Simulation summary

* beta-GaSe [P63/mmc], Bi substituting for Se, 1 in 16: rVV10 (remark: doubtful) total spin magnetic moment of the cell 0.312 μ_B, max. atomic spin moment m<sub>s</sub> 0.077 μ_B
* orthorhombic SnPd<sub>2</sub>Ba<sub>5</sub> [Fmmm], neutral missing Pd atom (site 2 of 2), 32-atom cell: r2SCAN meta-GGA (remark: doubtful: the moment doesn't fit the electron count, so bands are partly filled on this k-mesh) total spin magnetic moment of the cell 1.784 μ_B, max. atomic spin moment m<sub>s</sub> 0.068 μ_B
* Ba3In2O5Se [P4/mmm], Bi substituting for Se, 1 in 4: DFT (PBEsol) (remark: doubtful) total spin magnetic moment of the cell 0.259 μ_B, max. atomic spin moment m<sub>s</sub> 0.139 μ_B
* cubic lutetium stannate [Fd-3m], Dy at the Lu position, 1 in 8: DFT (PBEsol) total spin magnetic moment of the cell 5 μ_B, max. atomic spin moment m<sub>s</sub> 4.832 μ_B
* BiGaO3 [Pcca], Zn substituting for Bi, 1 in 8: r2SCAN meta-GGA (remark: doubtful: the moment doesn't fit the electron count, so bands are partly filled on this k-mesh) total spin magnetic moment of the cell 0.856 μ_B, max. atomic spin moment m<sub>s</sub> 0.121 μ_B
* ε-indium monoselenide, Cu at the Se position (site 1 of 2), 1 in 16: rVV10 (remark: doubtful: the moment doesn't fit the electron count, so bands are partly filled on this k-mesh) total spin magnetic moment of the cell 0.778 μ_B, max. atomic spin moment m<sub>s</sub> 0.084 μ_B
* Bi2Sb4S4Te5, Ge substituting for Bi (next to 2 S and 4 Te) in a sheet, 1 in 4: HSE06 hybrid DFT (remark: doubtful) total spin magnetic moment of the cell 1 μ_B
* Si2SSe3 [Cm], As substituting for Se (site 3 of 3), 1 in 18: r2SCAN+D3(BJ) total spin magnetic moment of the cell 1 μ_B, max. atomic spin moment m<sub>s</sub> 0.375 μ_B
* pyrite-type GeN<sub>2</sub>, Rh at the Ge position, 1 in 16: DFT (PBEsol) (remark: doubtful: the moment doesn't fit the electron count, so bands are partly filled on this k-mesh) total spin magnetic moment of the cell 0.601 μ_B, max. atomic spin moment m<sub>s</sub> 0.176 μ_B
* cubic Fe<sub>4</sub>MoHf [F-43m], Sc at the Hf position, 1 in 4: optB88-vdW (remark: doubtful) total spin magnetic moment of the cell 24.04 μ_B
* theta-aluminium oxide [C2/m], As at the O position (site 1 of 3), 1 in 36: r2SCAN meta-GGA (remark: doubtful: the cell isn't fully relaxed) total spin magnetic moment of the cell 1 μ_B, max. atomic spin moment m<sub>s</sub> 0.336 μ_B
* rhombohedral Hf<sub>2</sub>InCuO<sub>6</sub> [R3], neutral antisite In on the Hf sublattice (site 1 of 2), 40-atom cell: BEEF-vdW (remark: doubtful) total spin magnetic moment of the cell 0.999 μ_B
* NaNbO3 [R3c], Cd substituting for Na, 1 in 8: DFT-LDA (remark: doubtful) total spin magnetic moment of the cell 0.006 μ_B, max. atomic spin moment m<sub>s</sub> 0.001 μ_B
* cubic IrBaNaH<sub>6</sub> [F-43m], Cd at the Ir position, 1 in 4: TASK total spin magnetic moment of the cell 1 μ_B, max. atomic spin moment m<sub>s</sub> 0.091 μ_B
* SnGe3O8 [C2/m], V substituting for Ge (site 2 of 2), 1 in 9: r2SCAN meta-GGA total spin magnetic moment of the cell 1 μ_B, max. atomic spin moment m<sub>s</sub> 0.868 μ_B
* triclinic AgRb<sub>2</sub>AsS<sub>4</sub> [P-1], P at the S position (site 3 of 4), 1 in 16: DFT (PBEsol) total spin magnetic moment of the cell 1 μ_B, max. atomic spin moment m<sub>s</sub> 0.274 μ_B
* cubic Ba<sub>4</sub>O<sub>3</sub> [P-43m], P at the O position, 1 in 12: BEEF-vdW (remark: doubtful) total spin magnetic moment of the cell 0.003 μ_B, max. atomic spin moment m<sub>s</sub> 0.000 μ_B
* 2H delafossite CuYO<sub>2</sub>, Pb at the Y position, 1 in 8: rev-vdW-DF2 (remark: doubtful) total spin magnetic moment of the cell 0.096 μ_B, max. atomic spin moment m<sub>s</sub> 0.014 μ_B
* B-niobia, Zn at the Nb position, 1 in 8: PBEsol+U total spin magnetic moment of the cell 3 μ_B, max. atomic spin moment m<sub>s</sub> 0.993 μ_B
* tetragonal Al<sub>6</sub>GaYN<sub>8</sub> [P-42m], neutral missing Al atom (site 2 of 3), 32-atom cell: r2SCAN+D3(BJ) total spin magnetic moment of the cell 3 μ_B, max. atomic spin moment m<sub>s</sub> 0.522 μ_B
* orthorhombic magnesium selenide [Pmmn], Ag at the Mg position (site 2 of 2), 1 in 24: DFT-LDA total spin magnetic moment of the cell 1 μ_B, max. atomic spin moment m<sub>s</sub> 0.214 μ_B
* orthorhombic NbSrNO<sub>2</sub> [Ima2], Ge at the N position, 1 in 6: HSE06 hybrid DFT (remark: doubtful) total spin magnetic moment of the cell 0.000 μ_B, max. atomic spin moment m<sub>s</sub> 0.000 μ_B
* tetragonal Zn<sub>6</sub>MgO<sub>7</sub> [I-4m2], Fe at the Zn position (site 3 of 3), 16.7% Fe: DFT (PBEsol) (remark: doubtful: the moment doesn't fit the electron count, so bands are partly filled on this k-mesh) total spin magnetic moment of the cell 4.203 μ_B, max. atomic spin moment m<sub>s</sub> 3.415 μ_B
* alpha-CuI<sub>2</sub>O<sub>6</sub>, N at the O position (site 3 of 6), 1 in 24: PBEsol+D3(BJ) (remark: doubtful: the run may have ended in a false, metastable or unconverged electronic or spin state) total spin magnetic moment of the cell 1.001 μ_B, max. atomic spin moment m<sub>s</sub> 0.562 μ_B